Compound, Case, Theory, Remark, ΔE_seg from a substitutional site in bulk CuAl2 (negative = attractive) [eV]
Cu substitution for Al at the (101)[010] symmetric tilt GB in CuAl2 (θ phase), "Al site at 1.8 Å from the GB plane, 1 antisite/0.92 nm²", r²SCAN, not checked against measurements; a lower structure of the clean boundary exists, -0.12